Simulation summary

NbMoW2Te8 in Pm was studied in PBE+D3(BJ), where its mean interatomic distance between tungsten and its 8 nearest neighbouring atoms equals 2.793 Å and its mean interatomic distance between molybdenum and its 8 nearest neighbouring atoms equals 2.791 Å.

Fe₇WNi₂ intermetallic in No. 38 was studied in GGA-PBEsol, where its mean interatomic distance between tungsten and its 8 nearest neighbouring atoms equals 2.475 Å.

Within PBE+D3(BJ), W3MoTe8 in Pm is found to have a mean interatomic distance between tungsten and its 8 nearest neighbouring atoms of 2.782 Å.